Simulation summary

| crystal | symmetry | method | formation energy per atom [eV per atom] |
|---|---|---|---|
| Ca2TeS | R-3m | r2SCAN+rVV10 | -2.15 |
| V4CoPt5 | Pmmm | r2SCAN meta-GGA | -0.53 |
| YFeCoGe₂ | I4̄m2 | r2SCAN meta-GGA | -0.48 |
| LaScAgIn | F4̄3m | r2SCAN meta-GGA | -0.38 |
| Cr₂CoIr₈ | C2/m | r2SCAN meta-GGA | -0.11 |
| Zr₄NiPd | P4/mcc | r2SCAN meta-GGA | -0.39 |
| Ce₃Ru₂Au₂Si₄ | Immm | r2SCAN meta-GGA | -0.91 |
| CsPm(SeO4)2 | P-3 | r2SCAN meta-GGA | -1.67 |
| Mg4Pd2Cu | R-3m | r2SCAN meta-GGA | -0.41 |
| Fe₃Co₅ | Fmmm | r2SCAN meta-GGA | -0.11 |
| Zr₂Au₄Zn₃ | C2/m | r2SCAN meta-GGA | -0.41 |
| Cs₂LiSrBr₅ | Cmc2₁ | r2SCAN+rVV10 | -2.10 |
| Ba₆SrCa₅ | C2/m | r2SCAN meta-GGA | 0.04 |
| LaMg₄Ni₂ | Cmmm | r2SCAN meta-GGA | -0.11 |
| Cu₂MoO₄ | Fddd | r2SCAN meta-GGA | -1.36 |
| Remeika phase La₃Co₄Sn₁₃ | - | r2SCAN meta-GGA | -0.31 |
| Mg₂InTaN₄ | I4̄2m | r2SCAN meta-GGA | -0.95 |
| LaYSbO₂ | I4mm | r2SCAN meta-GGA | -2.94 |
| Li₂NpSnCl₈ | P1̄ | r2SCAN+U | -1.81 |
| K₇CaLu₂B₁₅O₃₀ | R32 | r2SCAN meta-GGA | -2.74 |
| Y₃Pt₂Au | P4/mmm | r2SCAN meta-GGA | -1.16 |
| MoCoPt₆ | C2/m | r2SCAN meta-GGA | -0.21 |
| MgHfZr₄ | P2₁/m | r2SCAN meta-GGA | 0.09 |
| Ba₃RhPd | P2₁/m | r2SCAN meta-GGA | -0.32 |